DFT results

Task: estimate the r2SCAN result for HfCoNiSi2 (space group I-4m2) (+3% uniaxial strain along [001]).
Answer: calculated band gap 0.00 eV

In the lab, ZnS (phase not stated) shows a band gap of 3.6 eV (bulk).
Q: What does PBE0@PBE give for 10H-ZnS (P63mc starting geometry (form 1))?
A: The calculated band gap is 4.18 eV.

Q: What does PET-MAD-S 1.6 (machine-learned potential) give for rhombohedral AlB$_4$N$_5$ (space group R3m, no. 160)?
A: The shear modulus (Hill average) is 240.8 GPa, the Young's modulus (Hill average) is 574.2 GPa, the elastic constant C11 is 673.5 GPa, the elastic constant C12 is 133.4 GPa, the elastic constant C13 is 79.88 GPa and the elastic constant C33 is 877.7 GPa.

Q: What does PBEsol give for orthorhombic TaTi$_3$Si$_4$ (space group Pmmm, no. 47) (+2% axial strain along [001] at fixed cross-section)?
A: The calculated band gap is 0.00 eV.

Task: estimate the r2SCAN result for Ag2MnV3O8 (space group P31c).
Answer: net magnetic moment 0.57 μB per atom

Task: estimate the HSE06 result for orthorhombic Sn$_2$ZrTiO$_6$ (space group Amm2, no. 38).
Answer: calculated band gap 2.74 eV

Task: estimate the PBE+U result for CoAu2F8 (space group P21/c).
Answer: calculated gap between filled and empty bands at the mesh's k-points, which can be wider than the band gap (0 if under 0.1 eV) 1.66 eV

Task: estimate the PBEsol result for monoclinic La$_4$Y$_2$O$_9$ (space group C2/m, no. 12) (pressure: 5 GPa).
Answer: volume 14.4 Å³ per atom

Task: estimate the PBE0@PBE result for tetragonal SnF$_2$.
Answer: calculated band gap 4.79 eV

In the lab, unstrained NaF (rock-salt, Fm-3m) shows a band gap of 12.0 eV (approximate).
Task: estimate the PBE0@PBE result for rock salt NaF (space group Fm-3m, no. 225) (uniaxial [110] strain of -2%).
Answer: calculated smallest direct gap 9.058 eV

Q: What does PBE give for monoclinic Zn$_6$S$_5$Te (space group Cm, no. 8) (uniaxial [100] strain of +2%)?
A: The volume is 21.8 Å³ per atom.

Q: What does LDA give for hexagonal BaC$_2$ (space group P6/mmm, no. 191)?
A: The volume is 12.2 Å³ per atom.